Calculated properties

| formula | space group | system | functional | remark | result |
|---|---|---|---|---|---|
| hydrogenated amorphous silicon nitride (SiN:H) with 20% H (modelled as Si44N62H26) | - | reaction Si-H + H2O → Si-OH + H2 of one molecule with one Si-H bond, at one 1.47 Å bond picked as typical, with the attacked Si bonded to 1 H and 3 N, and the leaving H to 1 Si | r2SCAN+rVV10 | this method missed its lab check on reaction energies; the glass is a bond-switching model | Gibbs energy of reaction Δ$_{r}$G (25 °C, by-product as a free gas, all partial pressures 1 bar) -1.14 eV; Gibbs energy of reaction Δ$_{r}$G (400 °C, by-product as a free gas, all partial pressures 1 bar) -1.02 eV; Gibbs energy of reaction Δ$_{r}$G (900 °C, by-product as a free gas, all partial pressures 1 bar) -0.90 eV |
| perovskite SrTiO3 with 4 Ca for Sr in 8 formula units | - | one quasi-random cell, (001) film at 0% biaxial strain, space group Pm, pseudocubic axes a ≤ b | PBEsol on r2SCAN+rVV10 geometries | not checked against measurements; for one orientation of the dopants | mean Z*$_{aa}$(Ti) 6.15 e; mean Born effective charge Z*$_{bb}$ of Ti 6.80 e; mean titanium Born dynamical charge along c 6.92 e; mean Z*$_{aa}$(O) -2.90 e; mean Born effective charge Z*$_{bb}$ of O -3.11 e; mean oxygen Born dynamical charge along c -3.15 e |
| Si2ON2 | Cmc21 | interstitial Mn, in the growth that favours it most, with chemical potentials relative to the elements of -0.2 eV for Mn | r2SCAN with HSE06 band edges | a lower state may be missing; not checked against measurements | ΔE$_{f}$(q = +1) with the Fermi energy at the VBM -0.21 eV; ΔE$_{f}$(q = 0) with the Fermi energy at the VBM 4.76 eV; ΔE$_{f}$(q = -1) with the Fermi energy at the VBM 9.18 eV; ΔE$_{f}$(q = -2) with the Fermi energy at the VBM 15.19 eV |
| CaF2(111) | - | ligand transfer F* + AlCl(CH3)2 → Cl* + AlF(CH3)2, which hands Cl to a top Ca atom (originally bonded to 7 F), 1.52 nm² cell | HSE06-D3(BJ)//r2SCAN+rVV10 | r2SCAN+rVV10 missed its lab check on barriers; a higher saddle may lie on the way; a lower path may exist | activation energy from the adsorbed state 0.93 eV; transition state energy with respect to the separated reactants -0.99 eV; reverse barrier height referenced to the adsorbed products 1.41 eV; overall barrier including desorption (largest rise from any state to a later one) 1.93 eV |
| bare amorphous InGaZnO$_{4}$ substrate | - | surface O atom (bonded to Ga, Zn and In, and to Zr of the adsorbate; 1.7 Å below the adsorbate-free surface's top heavy atom) beside intact adsorbed ZrCl4, areal coverage of 0.86 per square nanometer | r2SCAN+rVV10 | one small patch, and a learned potential made the glass | d(O–Ga) 1.92 Å; d(O–Zn) 2.00 Å; d(O–In) 2.40 Å; surface–adsorbate O–Zr bond length 2.25 Å |
| Langmuir–Hinshelwood step cyclo[CCCH$_{2}$CH$_{2}$CCCH$_{2}$CH](a) + O(a) → cyclo[CCCH$_{2}$CH$_{2}$CCCHCH](a) + OH(a) over Ru(0001) | - | - | rev-vdW-DF2 | this method missed its lab check | reaction barrier referenced to the separately adsorbed reactants 1.60 eV |
| OH-covered SiO$_{2}$ (0001) surface (α-quartz model) with 9.7 silanediol-type hydroxyls per nm², counted as OH | - | etch step (*O)SiF3 + HF(g) + H2O(g) → *OH + H2O(g) + SiF4(g) (HF breaking the last Si-O back bond, with H2O as the proton's relay; once the site has reacted with 1 HF), A = 1.44 nm² per surface cell | HSE06-D3(BJ)//r2SCAN+rVV10 | r2SCAN+rVV10 missed its lab check on barriers; a higher saddle may lie on the way | forward barrier measured from an intermediate 1.27 eV; transition state energy with respect to the separated reactants -0.17 eV; reverse activation energy from an intermediate 1.06 eV; overall barrier including desorption (largest rise from any state to a later one) 1.27 eV |
| gas-phase reaction TeHPh → Te + C6H6 | - | - | PBE0-D3(BJ) | - | absolute wavenumber of the transition state's imaginary normal mode 822 1/cm; breaking Te-H bond length in the transition state 1.775 Å; breaking Te-C bond length in the transition state 2.230 Å; C···H separation in the TS structure for the nascent bond 1.381 Å |
| Al(iPr-amd)(CH$_{3}$)/NiAl(110) (Al/Ni termination) | - | iPr-amd: N,N'-diisopropylacetamidinate | rev-vdW-DF2 | - | net charge of the adsorbed species by Bader analysis 0.43 e; work function shift on adsorption at 1 adsorbate per 1.64 nm² -1.02 eV; highest-frequency harmonic mode of the adsorbate 3037 1/cm |
| the gas-phase dissociative ionization e⁻ + Rh(CO)3(NO) → Rh(CO)2(NO) + CO⁺ + 2 e⁻ | - | - | B2GP-PLYP-D3(BJ)//ωB97X-D3(BJ) | not checked against measurements | minimum energy thermochemically required for the reaction at 0 K 15.60 eV |
| gaseous SnMe3(OSiMe3) | - | name: trimethyl(trimethylsiloxo)tin | ωB97M-V//ωB97X-D3(BJ) | not checked against measurements; the ion is at best metastable | adiabatic electron affinity (EA_a) -0.21 eV; VDE of the anion 1.61 eV |
| orthorhombic NPd$_{2}$ | Pnnm, No. 58 | - | optB88-vdW//rev-vdW-DF2 | not checked against measurements; counts from a falsely ferromagnetic state of an element; has imaginary modes | harmonic formation enthalpy at 298 K relative to solid Pd and gaseous N$_{2}$ at 1 bar 0.567 eV/atom |
| (111) surface of platinum carrying 0.9 Cl per nm² on the terrace | - | etch step *PtCl2 + *Cl → PtCl3(g) (the Pt is an adatom, and takes Cl from the terrace), A = 1.07 nm² per surface cell | r2SCAN+rVV10 | its electronic state is in doubt | Bader charge on the reacting Cl atom in the transition state -0.40 e |
| ZrO2 | P42/nmc | Pd on Zr's site | DFT-r2SCAN | - | shortest Pd–O separation, defect charge +6 1.89 Å; displacement of Pd from the lattice site in charge state +6 0.76 Å; shortest Pd–O separation, defect charge +3 1.94 Å; displacement of Pd from the lattice site in charge state +3 0.28 Å; shortest Pd–O separation, defect charge +2 1.93 Å; displacement of Pd from the lattice site in charge state +2 0.27 Å |
| 4H-CSi | - | $\mathrm{Ni_{i}}$ center, 4H polytype, neutral charge state, defect concentration 1 × 10²⁰ cm⁻³ | HSE06 (partly with r2SCAN force constants) + T-matrix and Boltzmann transport | the same calculation in r2SCAN missed its lab check; from a small supercell, whose images affect the defect strongly | κ$_{L}$ (⊥ c, 300 K) 217 W/m-K; lattice contribution to the thermal conductivity in the c direction at 300 K 184 W/m-K |
| polar o-phase (Pca21) HfO$_{2}$ (111) film with 5 layers of metal ions and vacuum on both sides | - | polarization along c, H$_{2}$O adsorbed on both sides, 5 per side per 45 Å² surface cell | r2SCAN+rVV10 | not checked against measurements | average bond length of OH coordinated to 2 cations on the positively polarized surface 2.17 Å; mean Bader charge on OH bonded to 2 cations at the positive polar face -0.71 e; average bond length of OH coordinated to 3 cations on the positively polarized surface 2.29 Å; mean Bader charge on OH bonded to 3 cations at the positive polar face -0.71 e; mean Bader charge of H2O bound to no cations (at the polarization's positive face) 0.00 e; average M–H$_{2}$O bond length for H$_{2}$O attached to 1 metal center at the P+ surface 2.42 Å |
| tetragonal CaP$_{2}$Pd$_{2}$ | I4/mmm, No. 139 | - | r2SCAN + Boltzmann transport | this method missed its lab check | phonon-limited electrical resistivity along a at 673 K 73.3 micro-ohm cm; ρ$_{c}$(673 K), phonon-limited 28.4 micro-ohm cm; orientationally averaged phonon-limited resistivity at 673 K 48.0 micro-ohm cm |
| CH$_{3}$CH$_{2}$NHCH$_{3}$* → CH$_{3}$NHCH$_{2}$CH$_{2}$* + H* on Ni(111) | - | - | rev-vdW-DF2 | - | C-H bond length in the transition state (breaking bond) 1.56 Å; ν$_{imag}$ of the transition state (magnitude, slab frozen) 803 1/cm; q$_{Bader}$(ads) at the TS -0.04 e; ΔZPE‡ (forward) -0.17 eV |
| ZnMe2 adsorbed on Si(111), with one H on each top Si atom | - | molecularly adsorbed at 0.87 per nm² | ωB97M-V//r2SCAN+rVV10 | not checked against measurements | adsorption energy (negative if bound) -0.27 eV |
| amorphous In-Ga-Zn-O (In:Ga:Zn = 4:2:3) | - | H atom (neighbours In at 1.77 Å (which has 5 O), In at 2.18 Å (4 O); nearest O at 2.38 and 2.45 Å) at interstitial H (charge -1; as H on metal; nearest metals In at 1.8 Å, In at 2.2 Å, Zn at 2.4 Å, In at 2.5 Å and In at 3.1 Å) | HSE06 on r2SCAN geometries | such values missed their lab check, which had only other elements; a learned potential made the glass; usually not the lowest form at this charge | C_Q(²H) 0.047 MHz; η (EFG) 0.41 |
| amorphous In-Ga-Zn-O (In:Ga:Zn = 4:1:1) | - | O atom (bonded to 3 In and 1 Ga; 2.88 Å from the defect) at interstitial H (charge -1; as H on metal; nearest metals In at 1.8 Å, In at 2.0 Å, In at 2.9 Å, In at 3.0 Å and Ga at 3.0 Å) | HSE06 on r2SCAN geometries | such values missed their lab check; a learned potential made the glass; usually not the lowest form at this charge | C_Q(¹⁷O) 2.80 MHz |
| amorphous In-Zn-O with In:Zn = 5:1 | - | In atom (bonded to 6 O at 2.04 to 2.42 Å), pristine structure from quench run 1 | r2SCAN with semicore states | such values missed their lab check, which had only other elements; a learned potential made the glass | ¹¹⁵In quadrupolar coupling constant C_Q 270 MHz |
| O$_{2}$_i molecule in a-In-Ga-Zn-O at an In:Ga:Zn atomic ratio of 3:1:1 | - | at a void-edge site hosting molecular O$_{2}$ (S = 1) at q = 0, neither O coordinated to a metal | HISS | a learned potential made the glass; not checked against measurements, and a related check on crystals missed; one site in one model | defect correlation energy U_eff -0.39 eV |
| 8-formula-unit anatase TiO$_{2}$ cell containing 2 Al_Ti and 1 oxygen vacancy (V_O) | - | lowest arrangement found, (101) film at 0% biaxial strain, space group P-1 | DFT (LDA) | not checked against measurements; the anatase cell is partly reconstructed; for one orientation of the dopants; its symmetry isn't settled | strain energy referenced to the fully relaxed, stress-free cell 0.0 meV per formula unit; mean biaxial stress (negative if compressive) 0.0 GPa |